Simulation summary

At the r²SCAN+rVV10 level, monoclinic Ba6AuP2I3 (space group C2/m) shows a N(EF) of 0.095 per eV per atom. According to r²SCAN+SOC, YVFe11 (space group Imm2) has an Y orbital moment for magnetization along the c axis of -0.007 μ_B and an orbital moment μL of Y for b-axis magnetisation of -0.007 μ_B.